Calculated properties

Formula, Symmetry, Method, Remark, Result
MgInBr₃, Cmcm, r2SCAN+rVV10, -, calculated Kane energy E_P of the lowest direct interband transition 0.00 eV
KAlSe₂, I4/mcm, r2SCAN meta-GGA, -, theoretical density 3.55 g/cm³; energy relative to competing phases 31 meV per atom; E_coh 3.70 eV/atom
SrSnGe, Cmcm, r2SCAN meta-GGA, -, average volume per atom 30 Å3/atom
Li₇Cu₄Si₄, P4̄3m, r2SCAN meta-GGA, -, intermediate-to-maximum principal plasma frequency ratio 1
KUO₂(BO₃), P1, r2SCAN+rVV10, -, magnetic moment per atom 0.0 μ_B/atom
Sc2HfAs2Te, P63/mmc, r2SCAN meta-GGA, -, calculated band gap 0.0 eV
KAsO₂, Pbcm, r2SCAN+rVV10, -, V_zz(As) -31.74 10²¹ V/m²; arsenic quadrupole asymmetry parameter 0.30; ⁷⁵As nuclear quadrupole resonance (NQR) frequency 121.1 MHz; C_Q(⁷⁵As) 238.7 MHz
La₂O₂Te, I4/mmm, HSE06 hybrid DFT, -, calculated direct band gap 3.08 eV
Lu2NiSn6, Cmmm, "r2SCAN+rVV10, for the best-conducting or the mean polarisation", -, lowest plasmon energy for the most conductive or the average polarisation 14.55 eV
Mg₄Pt₅ZnGe₅, I4̄, "r2SCAN, for the best-conducting or the mean polarisation", above a zero of ε1 at 2.86 eV that is too damped to count, lowest plasmon energy for the most conductive or the average polarisation 17.18 eV
β-SnS, Cmcm, "a calculation of masses (PBEsol's bands fitted to HSE06's, without spin-orbit coupling)", -, assured electron DOS mass m_de calculated with the HSE06 hybrid functional 0.37 mₑ
HfZr3Fe8, R3m, r2SCAN meta-GGA, -, maximum local magnetic moment 2.51 Bohr magnetons; μ_0M_s 0.94 T; abs(P(E_F)) 2 %; energy of the lowest non-ferromagnetic order relative to the ferromagnetic state 78 meV per magnetic atom
NaIO₂F₂, Cmcm, r2SCAN meta-GGA, -, ε(0) 7
marcasite-type RuAs2, Pnnm, "r2SCAN, of the electrons alone, at long wavelengths", -, refractive index n 4.446; birefringence magnitude 0.750
KCuTiTe₃, C222₁, r2SCAN meta-GGA, -, calculated band gap 0.9 eV
Al₂VO₄(PO₄), Amm2, r2SCAN meta-GGA, -, formation energy -2.8 eV/atom
CaNiAl₄, Cmcm, r2SCAN meta-GGA, -, magnetic moment per atom 0.0 μ_B/atom
AgTiO(BO3), P63, r2SCAN meta-GGA, -, average volume per atom 13 Å3/atom
Li₂N, Fm3̄m, r2SCAN meta-GGA, -, formation energy -0.1 eV/atom
SrPb₂F₆, P3̄m1, HSE06 hybrid DFT, -, calculated band gap 6.0 eV
SrAu4In2, I4/mmm, r2SCAN meta-GGA, -, calculated band gap 0.0 eV
ZnAl2SiP4, Pmn21, r2SCAN+rVV10, -, formation energy -0.6 eV/atom
Ba2Cu2ZrS5, C2/m, "r2SCAN, of the electrons alone, at long wavelengths", -, birefringence magnitude 0.431; refractive index n 2.818
chalcopyrite ZnSiAs₂, -, r2SCAN meta-GGA, -, electron effective mass 0.35 mₑ